Simulation summary

According to r2SCAN+rVV10, cubic mercuric fluoride has a calculated minimum direct band gap of 1.381 eV.